Formula & Case & Method & Remark & Result \\
\hline
amorphous Al2O3 with 7.2 OH groups/nm² & surface O atom (bonded to H, and to S of the adsorbate; accepting an H bond from O, donating an H bond to O; 0.1 Å below the adsorbate-free surface's top heavy atom) beside reacted atomic S (turned into HOS (with OH from the slab, on Al)), surface concentration Γ = 0.90 nm⁻² & HSE06 ΔSCF on r²SCAN+rVV10 geometries & its lab check passed, but had no case like this; one small patch, and a learned potential made the glass; the surface is metastable, as it has a lower form; other products may be lower & EB(O 1s) (adsorbate-free surface E_vac = 0, calibrated to one experimental line) 537.69 eV; O 1s binding energy shift relative to the substrate peak 1.70 eV \\
Ir(111) (clean surface) & O atom (bonded to C, and to Ir of the surface) of intact adsorbed acetone, surface concentration Γ = 0.98 nm⁻² & r²SCAN ΔSCF on r²SCAN+rVV10 geometries & - & BE(O 1s) relative to the Fermi edge with single-line experimental calibration 531.94 eV \\
amorphous InGaZnO4 with 6.9 OH per nm² & surface O atom (bonded to 2 H and In; donating an H bond to O; 0.2 Å above the adsorbate-free surface's top heavy atom) beside intact adsorbed SiHCl3, coverage 0.86 per nm² & HSE06 ΔSCF on r²SCAN+rVV10 geometries & its lab check passed, but had no case like this; one small patch, and a learned potential made the glass; the surface is metastable, as it has a lower form; at best metastable, as a reacted form is lower; a bond of the surface opens & EB(O 1s) (adsorbate-free surface E_vac = 0, calibrated to one experimental line) 538.66 eV; O 1s binding energy shift relative to the substrate peak 4.12 eV \\
bare tetragonal SrTiO3(001), TiO2-ended & surface O atom (bonded to 2 Ti and 4 Sr; 1.9 Å below the surface's top heavy atom; one of 8 alike) & PBEsol ΔSCF on r²SCAN+rVV10 geometries & its lab check passed, but had no case like this; the real surface's full reconstruction is left out & oxygen 1s ionisation energy referred to the vacuum level and calibrated against one measured line 534.93 eV; O 1s binding energy shift relative to the substrate peak 0.60 eV \\
gaseous tetramethoxygermane (Ge(OMe)4) & O atom (bonded to C and Ge; one of 4 alike), isolated molecule & r²SCAN ΔSCF on r²SCAN+rVV10 geometries & - & oxygen 1s ionisation energy referred to the vacuum level and calibrated against one measured line 537.83 eV; O 1s BE shift from O with 2 bonded H neighbors in H2O vapor -2.07 eV; O 1s initial-state shift vs. O bound to 2 H in H2O(g) 0.01 eV; O 1s final-state shift (screening part only) vs. O bonded to 2 H in H2O(g) -2.08 eV \\
clean amorphous HfO2 & surface O atom (bonded to 3 Hf; 2.7 Å below the surface's top heavy atom; one of 11 alike) & PBEsol ΔSCF on r²SCAN+rVV10 geometries & its lab check passed, but had no case like this; one small patch, and a learned potential made the glass & oxygen 1s ionisation energy referred to the vacuum level and calibrated against one measured line 535.76 eV; O 1s binding energy shift relative to the substrate peak -0.01 eV \\
amorphous SiO2 with 4.1 OH groups/nm² & surface O atom (bonded to H and Si, and to Al of the adsorbate; donating an H bond to O; 1.3 Å below the adsorbate-free surface's top heavy atom) beside intact adsorbed AlEt3, surface concentration Γ = 0.69 nm⁻² & HSE06 ΔSCF on r²SCAN+rVV10 geometries & its lab check passed, but had no case like this; one small patch, and a learned potential made the glass; the surface is metastable, as it has a lower form; at best metastable, as a reacted form is lower & EB(O 1s) (adsorbate-free surface E_vac = 0, calibrated to one experimental line) 539.34 eV; O 1s binding energy shift relative to the substrate peak 1.17 eV \\
(001)-oriented anatase TiO2 after surface hydroxylation (4.7 × 10¹⁴ terminal OH groups/cm²) & - & PBEsol ΔSCF on r²SCAN+rVV10 geometries & the real surface's full reconstruction is left out & interior O 1s BE (depth ≈ 5 Å, vs. E_vac, one-point calibration to experiment) 535.69 eV \\